Calculated properties

r2SCAN on r2SCAN+rVV10 geometries predicts that intact adsorbed iPrOH on F-covered anatase TiO₂(101) surface with 5.2 nm⁻² terminal and 5.2 nm⁻² bridging F (coverage 0.86 per nm²) has a vacuum level with the adsorbate relative to that of the adsorbate-free surface of -1.04 eV.